Ba₆Ni₂O₇Si in #1 (middle pair) was studied in PBEsol, where its total spin magnetic moment of the cell equals 6 μ_B and its max. atomic spin moment ms equals 1.234 μ_B.

Within r2SCAN, neutral Ba on the Sr site (BaSr) in Al₅Ba₃SnSr₂ in #187 (periodic cell with 33 atoms) is found to have a mean outward NN displacement Δr around the defect of 0.015 Å and a greatest distance moved by any host atom of 0.143 Å.

Within PET-OMat-S (machine-learned potential), a neutral missing Pd atom (VPd) in CuNi₂PdSc₄ in #166 (32 atoms per supercell, pure elements as reference) is found to have a defect formation energy of 2.05 eV.

Neutral S on the Se site (SSe) in K₂Li₂SSe in #99 (periodic cell with 24 atoms) was studied in r2SCAN, where its mean outward NN displacement Δr around the defect equals -0.052 Å and its greatest distance moved by any host atom equals 0.053 Å.

Within r2SCAN, the Bi₂CaNbO₈ (1 0 0) surface in #65 (slab thickness = 10.4 Å) is found to have an average nearest-neighbour interatomic distance of 2.038 Å, a slab thickness d between the centres of the outermost atoms of 9.355 Å and a minimum interatomic distance of 1.788 Å.

Within HSE06, the Hg₂MgSeTe₂ (0 1 0) surface in #8 (slab thickness = 9.0 Å) is found to have an average nearest-neighbour interatomic distance of 2.647 Å, a slab thickness d between the centres of the outermost atoms of 7.416 Å and a minimum interatomic distance of 2.521 Å.

the BaIrO₆Sb (112̄0) surface in #149 (slab thickness = 10.6 Å) was studied in BLYP, where its max. atomic spin moment ms equals 0.639 μ_B.

Within SevenNet-0 (machine-learned potential), Co substituting for Ti (CoTi) in A15 IrTi₃ (1 out of 24) is found to have a substitution energy of 0.24 eV.

Within N12, the NbO₅V (0 1 0) surface in #11 (slab thickness = 9.2 Å) is found to have an IP of 6.61 eV.

Within r2SCAN, Al substituting for Ge (AlGe) in GeSnSr₂Zn₂ in #187 (1 out of 4) is found to have an electronic DOS in a window of about ±0.4 eV centered on the Fermi energy of 0.263 states/eV per atom.

Within HSE12s, the (001) surface of TlMnCl3 in Pnma (7.2 Å film) is found to have a max. atomic spin moment ms of 4.630 μ_B.

The (100) surface of SrIrBN in P4/nmm (5.6 Å film) was studied in HSE12 (remark: doubtful: it includes the strain energy of another functional's geometry), where its surface formation energy equals 1.56 J m-2.

YRhAl4Ge2 in R-3m was studied in M11-L, where its electronic DOS in a window of about ±0.4 eV centered on the Fermi energy equals 0.248 states/eV per atom.

Within r²SCAN+SOC, Li substituting for Pd (LiPd) in kotulskite (PdTe) in #194 (1 out of 16) is found to have an electronic DOS in a window of about ±0.4 eV centered on the Fermi energy of 0.499 states/eV per atom.

Sn substituting for As (SnAs) (5-fold site) in Ag₄As₃Ba₂Sb in #21 (1 out of 9) was studied in r2SCAN, where its electronic DOS in a window of about ±0.4 eV centered on the Fermi energy equals 0.329 states/eV per atom.

AlGa₂Ni₄Y in #166 was studied in r2SCAN, where its C33 equals 157.0 GPa, its C44 equals 56.93 GPa, its Poisson's ratio νH in the Hill approximation equals 0.303, its isotropic aggregate VP equals 5.369 km/s, its polycrystalline transverse sound velocity equals 2.856 km/s and its Debye temperature from elastic constants equals 392.3 K.

Within r2SCAN, Ga₅N₃SSe₂ in #25 is found to have a ΔHf of -0.51 eV atom⁻¹.

Within HSE06, Cd substituting for Mg (CdMg) (next to 3 Ir and 5 Rh) in IrMg₄Rh₃ in #166 (1 out of 16) is found to have a substitution energy of 1.05 eV.

Within TASK, the Pd₃S₂ (101̄1) surface in #155 (slab thickness = 8.7 Å) is found to have an E_vac − EF of 4.52 eV.

Within r²SCAN+rVV10, a neutral missing Co atom (VCo) in Al₆Co₂Ni₃Rh in #123 (48 atoms per supercell, pure elements as reference) (remark: doubtful: it includes the strain energy of another functional's geometry) is found to have a defect formation energy of 1.34 eV.

Within GAM, Si substituting for Ge (SiGe) in BiGeTe₃ in #2 (1 out of 6) (remark: doubtful: it includes the strain energy of another functional's geometry) is found to have a substitution energy of 0.64 eV.

Cl substituting for O (ClO) (site 2 of 3) in O₅PW in #15 (1 out of 20) was studied in HSE06, where its substitution energy equals 3.73 eV.

Within optPBE-vdW, a neutral missing N atom (VN) (next to 3 Sc and 3 Y) in InN₈Sc₅Y₂ in #12 (periodic cell with 32 atoms) is found to have a calculated width of the largest electronic gap close to EF of 0.818 eV and a calculated highest occupied to lowest unoccupied eigenvalue gap of 0.000 eV.

Au substituting for Ag (AuAg) in Ag₃Pt in #221 (1 out of 24) was studied in sX-LDA, where its electronic DOS in a window of about ±0.4 eV centered on the Fermi energy equals 0.199 states/eV per atom.

CoCu₂Pt₉ in #123 was studied in r2SCAN, where its electronic DOS in a window of about ±0.4 eV centered on the Fermi energy equals 0.821 states/eV per atom, its spin polarization near EF equals -8.74 % and its max. atomic spin moment ms equals 2.309 μ_B.

Within PBEsol+DMFT, the double hexagonal close-packed FeH (112̄0) surface (slab thickness = 3.9 Å) is found to have a maximum long-time d-shell magnetic moment in the paramagnetic phase of 2.540 μ_B and a largest instantaneous d-electron local moment of 2.718 μ_B.

Within PBEsol, AgSr₂ in #62 is found to have a lowest ω_opt(Γ) (< 0 if imaginary) of 36.43 cm-1.

the C₂PSV₄ (112̄0) surface in #187 (slab thickness = 7.6 Å) was studied in rMS-RPBEl (remark: doubtful: it includes the strain energy of another functional's geometry), where its surface formation energy equals 2.04 J m-2.

Sn substituting for Si (SnSi) in CSc₃Si in #221 (1 out of 7) was studied in r²SCAN+rVV10 (remark: doubtful: it includes the strain energy of another functional's geometry), where its substitution energy equals -0.61 eV.

Ca substituting for Na in Na4BeAlSi4O12Cl in I-4 (1 in 8) was studied in r2SCAN, where its unit cell dimension a equals 8.658 Å, its c-axis lattice parameter equals 8.916 Å, its average distance from the dopant site to its 5 nearest neighbors equals 2.437 Å and its change in average atomic volume equals 1.361 %.

Within PBEsol, BCl₂O₃RbZn₂ in #155 is found to have a polycrystalline shear modulus in the Voigt-Reuss-Hill approximation of 14.21 GPa, a modulus of elasticity (Hill average) of 37.31 GPa, a C11 of 92.95 GPa and a C12 of 38.11 GPa.

Within r2SCAN, a neutral missing Cu atom (VCu) in CuNb₃ in #129 (periodic cell with 32 atoms) is found to have an electronic DOS in a window of about ±0.4 eV centered on the Fermi energy of 0.884 states/eV per atom.